Computed values

TlAlPAs [I41md]
functional: PET-MAD-S 1.6 (machine-learned potential)
remark: without LO-TO splitting
top optical phonon: 339 cm⁻¹

Ti3V3MoMn [R-3]
functional: MACE-MPA-0 (machine-learned potential)
bulk modulus: 101 GPa